According to ωB97X-D3(BJ), the gas-phase reaction MoO2Br2 + cyclo[NHSiH2NHSiH2] → MoO(cyclo[NSiH2NHSiH2])(OH)Br2 (second reactant: a molecular model of a silazane ring of two Si; surface modeled: silicon nitride) (remark: a structure keeps a stray imaginary mode) has a separation between the H and N atoms of the second reactant's reacting bond of 1.00 Å and a MBO(H–N) for the reacting bond in the second reactant of 0.96. According to ωB97X-D3(BJ), the product complex of the gas-phase reaction Hf(N(CH3)2)4 + cyclo[NHSiH2NHSiH2] → Hf(cyclo[NSiH2NHSiH2])(N(CH3)2)3 + HN(CH3)2 (singlet; second reactant: a molecular model of a silazane ring of two Si; surface modeled: silicon nitride) has a H-N bond distance (bond that forms during the reaction) of 1.02 Å and a MBO(H–N) for the bond formed during the reaction of 0.93. At the ωB97X-D3(BJ) level, the product complex of the gas-phase protolysis Mo(N(CH3)2)4 + HCl → Mo(N(CH3)2)3Cl + HN(CH3)2 (S = 0) shows a H-N bond distance (bond that forms during the reaction) of 1.02 Å and a MBO(H–N) for the bond formed during the reaction of 0.93. According to ωB97X-D3(BJ), the reactant complex of the gas-phase protolysis Cu(iPr-amd) + CH3OH → Cu(CH3O) + HiPr-amd (singlet; HiPr-amd: N,N'-diisopropylacetamidine, iPr-amd: N,N'-diisopropylacetamidinate) has a H-N bond distance (bond that forms during the reaction) of 1.54 Å and a MBO(H–N) for the bond formed during the reaction of 0.24. At the ωB97X-D3(BJ) level, the gas-phase reaction HN(CH3)2 + SiCl(OSiH3)3 → HCl + Si(OSiH3)3(N(CH3)2) (second reactant: a molecular model of a chloride; surface modeled: silica) shows a R_H–N (reacting bond in reactant 1) of 1.01 Å, a Mayer bond order (MBO) of the reactive H–N bond in the first reactant of 0.98, a separation between the Si and Cl atoms of the second reactant's reacting bond of 2.06 Å, a MBO(Si–Cl) for the reacting bond in the second reactant of 1.12 and a reaction-site Si charge in the second reactant from Hirshfeld population analysis of 0.57 e. At the ωB97X-D3(BJ) level, the gas-phase reaction NH3 + SiCl(OSiH3)3 → HCl + Si(NH2)(OSiH3)3 (second reactant: a molecular model of a chloride; surface modeled: silica) shows a R_H–N (reacting bond in reactant 1) of 1.01 Å, a Mayer bond order (MBO) of the reactive H–N bond in the first reactant of 1.00, a separation between the Si and Cl atoms of the second reactant's reacting bond of 2.06 Å, a MBO(Si–Cl) for the reacting bond in the second reactant of 1.12 and a reaction-site Si charge in the second reactant from Hirshfeld population analysis of 0.57 e. At the ωB97X-D3(BJ) level, the encounter complex in the gas-phase addition reaction of MoO₂F₂ with N₂H₄ yielding MoO(NH₂NH)(OH)F₂ (S = 0) shows an interatomic distance R(H-N) for the bond cleaved during the reaction of 1.02 Å, a Mayer bond order (MBO) of the H–N bond cleaved during the reaction of 0.98, a Mo-N bond distance (bond that forms during the reaction) of 2.25 Å, a MBO(Mo–N) for the bond formed during the reaction of 0.53, a H-O bond distance (bond that forms during the reaction) of 2.54 Å and a MBO(H–O) for the bond formed during the reaction of 0.00. At the ωB97X-D3(BJ) level, the product complex of the gas-phase reaction Ti(N(CH3)2)4 + Si(OH)(NH2)3 → Ti(OSi(NH2)3)(N(CH3)2)3 + HN(CH3)2 (singlet; second reactant: a molecular model of a silanol on nitride; surface modeled: silicon nitride) shows a H-N bond distance (bond that forms during the reaction) of 1.01 Å and a MBO(H–N) for the bond formed during the reaction of 0.94. According to ωB97X-D3(BJ), the gas-phase reaction HN(CH3)2 + Si(NH2)(OSiH3)3 → NH3 + Si(OSiH3)3(N(CH3)2) (second reactant: a molecular model of an amino group on oxide; surface modeled: silicon oxynitride) has a H-N distance (new bond, first product) of 1.01 Å, a H–N Mayer bond order in the first product (new bond) of 1.00, a Si–N internuclear separation for the new bond in the second-listed product of 1.69 Å, a Mayer bond order (MBO) of the newly formed Si–N bond in the second product of 1.21 and a Hirshfeld partial charge on Si at the reaction center of the second product of 0.57 e. According to ωB97X-D3(BJ), the gas-phase reaction Ru(tmm)(CO)2 + Si(NH2)(OSiH3)3 → RuH(NHSi(OSiH3)3)(tmm)(CO)2 (second reactant: a molecular model of an amino group on oxide; surface modeled: silicon oxynitride; tmm: trimethylenemethane) (remark: a species has a lower, rearranged form; a species is a high-lying triplet, not what would really form) has a H···N separation in the product after cleavage of this bond of 2.82 Å, a Mayer bond index for the cleaved H-N bond in the product of 0.00, a Ru-H distance in the product (new bond) of 1.59 Å, a Mayer bond order of the product's new ruthenium–hydrogen bond of 0.84, a Ru-N distance in the product (new bond) of 2.00 Å and a Mayer bond order of the product's new ruthenium–nitrogen bond of 0.78. According to ωB97X-D3(BJ), the gas-phase reaction Ru(dmbd)(CO)2 + cyclo[NHSiH2NHSiH2] → RuH(cyclo[NSiH2NHSiH2])(dmbd)(CO)2 (second reactant: a molecular model of a silazane ring of two Si; surface modeled: silicon nitride; dmbd: 2,3-dimethylbutadiene) has a H···N separation in the product after cleavage of this bond of 2.53 Å, a Mayer bond index for the cleaved H-N bond in the product of 0.00, a Ru-H distance in the product (new bond) of 1.58 Å, a Mayer bond order of the product's new ruthenium–hydrogen bond of 0.87, a Ru-N distance in the product (new bond) of 2.10 Å and a Mayer bond order of the product's new ruthenium–nitrogen bond of 0.52. At the ωB97X-D3(BJ) level, the product complex of the gas-phase reaction Ti(N(CH3)2)4 + Si(NH2)4 → Ti(NHSi(NH2)3)(N(CH3)2)3 + HN(CH3)2 (singlet; second reactant: a molecular model of an amino group; surface modeled: silicon nitride) shows a H-N bond distance (bond that forms during the reaction) of 1.02 Å and a MBO(H–N) for the bond formed during the reaction of 0.92. At the ωB97X-D3(BJ) level, the reactant complex of the gas-phase reaction MoOF4 + Si(NH2)4 → Mo(NHSi(NH2)3)(OH)F4 (singlet; second reactant: a molecular model of an amino group; surface modeled: silicon nitride) shows an interatomic distance R(H-N) for the bond cleaved during the reaction of 1.02 Å, a Mayer bond order (MBO) of the H–N bond cleaved during the reaction of 0.92, a Mo-N bond distance (bond that forms during the reaction) of 2.22 Å, a MBO(Mo–N) for the bond formed during the reaction of 0.59, a H-O bond distance (bond that forms during the reaction) of 2.55 Å and a MBO(H–O) for the bond formed during the reaction of 0.00. According to ωB97X-D3(BJ), the gas-phase reaction Ta((CH₃)₃CN)(N(CH₃)₂)3 + N₂H₄ → Ta((CH₃)₃CNH)(N(CH₃)₂)3(NH₂NH) has a H···N separation in the product after cleavage of this bond of 2.35 Å, a Mayer bond index for the cleaved H-N bond in the product of 0.00, a Ta-N distance in the product (new bond) of 2.09 Å, a Mayer bond order of the product's new tantalum–nitrogen bond of 1.35, a H-N distance in the product (new bond) of 1.01 Å and a Mayer bond order of the product's new hydrogen–nitrogen bond of 0.93. According to ωB97X-D3(BJ), the reactant complex of the gas-phase reaction Si(CH3)3(NHSi(CH3)3) + SiF(OH)(OSiH3)2 → Si(CH3)3(OSiF(OSiH3)2) + Si(CH3)3(NH2) (singlet; second reactant: a molecular model of a silanol beside a fluoride; surface modeled: silica) has a H-N bond distance (bond that forms during the reaction) of 1.79 Å and a MBO(H–N) for the bond formed during the reaction of 0.14. According to ωB97X-D3(BJ), the product complex of the gas-phase reaction Zr(N(CH3)2)4 + HOSiH2OSiH2OH → Zr(OSiH2OSiH2OH)(N(CH3)2)3 + HN(CH3)2 (singlet; path: proton relay through the neighboring OH; second reactant: a molecular model of a pair of neighbouring silanols; surface modeled: silica) has a H-N bond distance (bond that forms during the reaction) of 1.01 Å, a MBO(H–N) for the bond formed during the reaction of 0.93, a H-O bond distance (bond that forms during the reaction) of 0.97 Å and a MBO(H–O) for the bond formed during the reaction of 0.85. According to ωB97X-D3(BJ), the transition structure for the gas-phase addition of C₆H₅NH₂ to the OSiH₂OSiH₂OSiH₂OSiH₂ ring to form C₆H₅NHSiH₂OSiH₂OSiH₂OSiH₂OH (singlet path; second reactant: a molecular model of a siloxane ring of four Si; surface modeled: silica) has a d(H–N) of the breaking bond of 1.08 Å, an order of the breaking hydrogen-nitrogen bond from Mayer analysis of 0.77, a d(Si–O) of the breaking bond of 2.36 Å, an order of the breaking silicon-oxygen bond from Mayer analysis of 0.25, a bond-forming H···O distance of 1.54 Å and a Mayer bond order of the forming H-O bond of 0.19. At the ωB97X-D3(BJ) level, the product complex of the gas-phase reaction Zr(N(CH3)2)4 + SiH3OH → Zr(N(CH3)2)3(OSiH3) + HN(CH3)2 (singlet; second reactant: a molecular model of a lone silanol, in its smallest model; surface modeled: silica) shows a H-N bond distance (bond that forms during the reaction) of 1.02 Å and a MBO(H–N) for the bond formed during the reaction of 0.94. At the ωB97X-D3(BJ) level, the encounter complex in the gas-phase addition reaction of MoO₂I₂ with N₂H₄ yielding MoO(NH₂NH)(OH)I₂ (S = 0) shows an interatomic distance R(H-N) for the bond cleaved during the reaction of 1.02 Å, a Mayer bond order (MBO) of the H–N bond cleaved during the reaction of 0.98, a Mo-N bond distance (bond that forms during the reaction) of 2.26 Å, a MBO(Mo–N) for the bond formed during the reaction of 0.54, a H-O bond distance (bond that forms during the reaction) of 2.51 Å and a MBO(H–O) for the bond formed during the reaction of 0.00. At the ωB97X-D3(BJ) level, the reactant complex of the gas-phase reaction Mo(MeCp)(CO)(NO) + cyclo[NHSiH2NHSiH2] → MoH(cyclo[NSiH2NHSiH2])(MeCp)(CO)(NO) (singlet; second reactant: a molecular model of a silazane ring of two Si; surface modeled: silicon nitride) shows an interatomic distance R(H-N) for the bond cleaved during the reaction of 1.00 Å, a Mayer bond order (MBO) of the H–N bond cleaved during the reaction of 0.95, a Mo-H bond distance (bond that forms during the reaction) of 4.12 Å, a MBO(Mo–H) for the bond formed during the reaction of 0.00, a Mo-N bond distance (bond that forms during the reaction) of 3.60 Å and a MBO(Mo–N) for the bond formed during the reaction of 0.00. According to ωB97X-D3(BJ), the gas-phase reaction NH3 + SiH(NH2)3 → H2 + Si(NH2)4 (second reactant: a molecular model of a hydride on nitride; surface modeled: silicon nitride) has a R_H–N (reacting bond in reactant 1) of 1.01 Å, a Mayer bond order (MBO) of the reactive H–N bond in the first reactant of 1.00, a separation between the Si and H atoms of the second reactant's reacting bond of 1.49 Å, a MBO(Si–H) for the reacting bond in the second reactant of 0.95 and a Hirshfeld charge on Si in the second reactant of 0.42 e. At the ωB97X-D3(BJ) level, the gas-phase addition reaction of MoO₂Br₂ with NH₃ giving Mo(NH₂O)(OH)Br₂ shows a H···N separation in the product after cleavage of this bond of 3.88 Å, a Mayer bond index for the cleaved H-N bond in the product of 0.00, a H-O distance in the product (new bond) of 0.97 Å, a Mayer bond order of the product's new hydrogen–oxygen bond of 0.93, a N-O distance in the product (new bond) of 1.41 Å and a Mayer bond order of the product's new nitrogen–oxygen bond of 0.95. According to ωB97X-D3(BJ), the gas-phase addition TS for MoOCl₄ + NH₃ → Mo(NH₂)(OH)Cl₄ (S = 0 pathway) has a d(H–N) of the breaking bond of 1.51 Å, an order of the breaking hydrogen-nitrogen bond from Mayer analysis of 0.22, a bond-forming Mo···N distance of 2.13 Å, a Mayer bond order of the forming Mo-N bond of 0.90, a bond-forming H···O distance of 1.07 Å and a Mayer bond order of the forming H-O bond of 0.68. According to ωB97X-D3(BJ), the reactant complex of the gas-phase reaction MoO2Br2 + SiH3NHSiH3 → MoO(N(SiH3)2)(OH)Br2 (singlet; second reactant: a molecular model of an imide bridge; surface modeled: silicon nitride) has an interatomic distance R(H-N) for the bond cleaved during the reaction of 1.02 Å, a Mayer bond order (MBO) of the H–N bond cleaved during the reaction of 0.89, a Mo-N bond distance (bond that forms during the reaction) of 2.28 Å, a MBO(Mo–N) for the bond formed during the reaction of 0.44, a H-O bond distance (bond that forms during the reaction) of 3.13 Å and a MBO(H–O) for the bond formed during the reaction of 0.00. According to ωB97X-D3(BJ), the transition state (TS) of NH₃(g) + SiF(OSiH₃)₃(g) → HF(g) + Si(NH₂)(OSiH₃)₃(g) (singlet path; second reactant: a molecular model of a fluoride; surface modeled: silica) has a d(H–N) of the breaking bond of 1.08 Å, an order of the breaking hydrogen-nitrogen bond from Mayer analysis of 0.78, a d(Si–F) of the breaking bond of 2.37 Å, an order of the breaking silicon-fluorine bond from Mayer analysis of 0.24, a bond-forming H···F distance of 1.49 Å and a Mayer bond order of the forming H-F bond of 0.19. At the ωB97X-D3(BJ) level, the reactant complex of the gas-phase reaction Ru(cyclo[CHCHCHCHN])(EtCp) + Si(OH)4 → Ru(OSi(OH)3)(EtCp) + cyclo[CHCHCHCHNH] (singlet; second reactant: a molecular model of a silanol, in a model with no Si-H; surface modeled: silica) shows a H-N bond distance (bond that forms during the reaction) of 1.75 Å and a MBO(H–N) for the bond formed during the reaction of 0.07. At the ωB97X-D3(BJ) level, the reactant complex of the gas-phase reaction Ru(cymene) + Si(NH2)4 → RuH(NHSi(NH2)3)(cymene) (triplet; second reactant: a molecular model of an amino group; surface modeled: silicon nitride; cymene: p-cymene) shows an interatomic distance R(H-N) for the bond cleaved during the reaction of 1.01 Å, a Mayer bond order (MBO) of the H–N bond cleaved during the reaction of 0.93, a Ru-H bond distance (bond that forms during the reaction) of 2.70 Å, a MBO(Ru–H) for the bond formed during the reaction of 0.00, a Ru-N bond distance (bond that forms during the reaction) of 2.24 Å and a MBO(Ru–N) for the bond formed during the reaction of 0.36. According to ωB97X-D3(BJ), the reactant complex of the gas-phase reaction Zr(N(CH3)2)4 + SiH3NHSiH3 → Zr(N(SiH3)2)(N(CH3)2)3 + HN(CH3)2 (singlet; second reactant: a molecular model of an imide bridge; surface modeled: silicon nitride) has a H-N bond distance (bond that forms during the reaction) of 2.95 Å and a MBO(H–N) for the bond formed during the reaction of 0.00. At the ωB97X-D3(BJ) level, the gas-phase reaction Mo(CO)5 + SiH3NHSiH3 → MoH(N(SiH3)2)(CO)5 (second reactant: a molecular model of an imide bridge; surface modeled: silicon nitride) (remark: the product's new H bridges the metal and a ligand's carbon) shows a H···N separation in the product after cleavage of this bond of 2.63 Å, a Mayer bond index for the cleaved H-N bond in the product of 0.05, a Mo-H distance in the product (new bond) of 1.78 Å, a Mayer bond order of the product's new molybdenum–hydrogen bond of 0.53, a Mo-N distance in the product (new bond) of 2.15 Å and a Mayer bond order of the product's new molybdenum–nitrogen bond of 0.62. At the ωB97X-D3(BJ) level, the gas-phase reaction CoCp(CO) + SiH3NHSiH3 → CoH(N(SiH3)2)Cp(CO) (second reactant: a molecular model of an imide bridge; surface modeled: silicon nitride) shows a H···N separation in the product after cleavage of this bond of 2.37 Å, a Mayer bond index for the cleaved H-N bond in the product of 0.00, a Co-H distance in the product (new bond) of 1.45 Å, a Mayer bond order of the product's new cobalt–hydrogen bond of 0.83, a Co-N distance in the product (new bond) of 1.92 Å and a Mayer bond order of the product's new cobalt–nitrogen bond of 0.74. At the ωB97X-D3(BJ) level, the transition state of the gas-phase reaction Si(CH3)3(N(CH3)2) + C6H5OH → Si(CH3)3(OC6H5) + HN(CH3)2 (singlet path; second reactant: a molecular model of a phenolic hydroxyl; surface modeled: an oxidised carbon mask, or a resist) shows a bond-forming H···N distance of 1.06 Å and a Mayer bond order of the forming H-N bond of 0.81. At the ωB97X-D3(BJ) level, the gas-phase reaction RuO4 + Si(NH2)(OSiH3)3 → RuO3(NHSi(OSiH3)3)(OH) (second reactant: a molecular model of an amino group on oxide; surface modeled: silicon oxynitride) (remark: a species has a lower, rearranged form) shows a H···N separation in the product after cleavage of this bond of 3.97 Å, a Mayer bond index for the cleaved H-N bond in the product of 0.00, a Ru-N distance in the product (new bond) of 1.91 Å, a Mayer bond order of the product's new ruthenium–nitrogen bond of 0.98, a H-O distance in the product (new bond) of 0.97 Å and a Mayer bond order of the product's new hydrogen–oxygen bond of 0.94.